crystal  symmetry  case  method  LDA decomposition energy (compound minus competing-phase mixture) [meV per atom]
Ca2Pd8As  P4/mmm  compare: mixture  LDA against the same mixture  32
LaRh3B2  P6/mmm  compare: mixture  LDA against the same mixture  -8
antiperovskite MgNi3C  -  compare: mixture  LDA against the same mixture  48
Pt3P2  Ibam  compare: mixture  LDA against the same mixture  98